hexagonal ZrP (P63/mmc), Nb substituting for Zr, 1 in 16 by LDA → density of states within about 0.4 eV of the Fermi level 0.319 states/eV per atom
MgIrRhAl (F-43m, no. 216) by mBEEF → density of states within about 0.4 eV of the Fermi level 0.290 states/eV per atom
In3BiTe (P21/m) by GGA-PBEsol → lattice constant a 7.120 Å, lattice constant b 4.598 Å, lattice constant c 9.663 Å, density 7.570 g/cm³, mean distance to the nearest neighbour 3.062 Å, β of the conventional cell 109.2 °
ScIn2N3 (010) surface (Immm, no. 71), 9.3 Å film by SCAN+rVV10 → electron affinity 3.34 eV